DFT results

Q: What does r2SCAN give for LaAg4In [F-43m, no. 216]?
A: The enthalpy of formation is -0.29 eV atom⁻¹.

Task: estimate the r2SCAN result for Y2Rh3Ir2B4 [Fmmm, no. 69].
Answer: enthalpy of formation -0.83 eV atom⁻¹

Q: What does r2SCAN give for YHfF7 [P21]?
A: The enthalpy of formation is -4.25 eV atom⁻¹.

Task: estimate the r2SCAN result for Hf6NiSi2 [P-62m, no. 189].
Answer: enthalpy of formation -0.57 eV atom⁻¹

Q: What does r2SCAN give for La5Pb4 [Pnma, no. 62]?
A: The enthalpy of formation is -0.84 eV atom⁻¹.
When La5Pb4 (Pnma) is measured, the formation enthalpy is -0.7156 eV/atom (direct isoperibol calorimetry).

Task: estimate the r2SCAN+rVV10 result for BaAu2GeSe2S2 [C2, no. 5].
Answer: enthalpy of formation -0.81 eV atom⁻¹

Q: What does r2SCAN+rVV10 give for Ba5PbI4 [I4/m, no. 87]?
A: The enthalpy of formation is -1.51 eV atom⁻¹.

Task: estimate the r2SCAN result for Mg4AuBi [P4/mmm].
Answer: enthalpy of formation -0.39 eV atom⁻¹

Q: What does r2SCAN+rVV10 give for RbPuSiS4 [P-1, no. 2]?
A: The enthalpy of formation is -1.55 eV atom⁻¹.

Q: What does r2SCAN+rVV10 give for C12H9FN2O [Cc, no. 9]?
A: The enthalpy of formation is -0.16 eV atom⁻¹.

Q: What does r2SCAN+rVV10 give for Rb3PaU3Se8 [R-3m, no. 166]?
A: The enthalpy of formation is -1.62 eV atom⁻¹.

Q: What does r2SCAN give for LaYO2Te [I4mm, no. 107]?
A: The enthalpy of formation is -3.26 eV atom⁻¹.

Task: estimate the r2SCAN+rVV10 result for BaGa2UCl8 [Pmmm].
Answer: enthalpy of formation -1.89 eV atom⁻¹

Q: What does r2SCAN give for Ba2Au3In4Ge [P-4m2, no. 115]?
A: The enthalpy of formation is -0.60 eV atom⁻¹.

Task: estimate the r2SCAN result for Sc8NiGa2 [C2/m].
Answer: enthalpy of formation -0.33 eV atom⁻¹

Task: estimate the r2SCAN result for CdZnO2 [Cmc21].
Answer: enthalpy of formation -1.38 eV atom⁻¹

Task: estimate the r2SCAN result for Pt5ZnBi [P4/mmm, no. 123].
Answer: enthalpy of formation -0.24 eV atom⁻¹

Task: estimate the r2SCAN+rVV10 result for yttrium oxide bromide (YOBr) [P4/nmm, no. 129].
Answer: enthalpy of formation -3.27 eV atom⁻¹

Task: estimate the r2SCAN result for TiSi2-type titanium digermanide.
Answer: enthalpy of formation -0.39 eV atom⁻¹

Task: estimate the r2SCAN result for BiCuIrO5 [Cc].
Answer: enthalpy of formation -0.89 eV atom⁻¹

Task: estimate the r2SCAN+rVV10 result for RbNbCl6 [R-3].
Answer: enthalpy of formation -1.82 eV atom⁻¹

Q: What does r2SCAN give for Sc6AuAl5 [Cmmm, no. 65]?
A: The enthalpy of formation is -0.51 eV atom⁻¹.

Task: estimate the r2SCAN result for LaPtAlO6 [P312, no. 149].
Answer: enthalpy of formation -2.11 eV atom⁻¹

Q: What does r2SCAN give for Ta5GaGe2 [I4/mcm, no. 140]?
A: The enthalpy of formation is -0.42 eV atom⁻¹.